{"formula": "Sr2Ni4GeSi", "sg": "P-3m1", "case": "(10-10) surface, 7.0 Å film", "xc": "r2SCAN", "mean nearest-neighbor separation [angstrom]": 2.455, "film thickness measured between the outermost atomic centers [angstrom]": 5.612, "minimum distance between any two atoms [angstrom]": 2.284}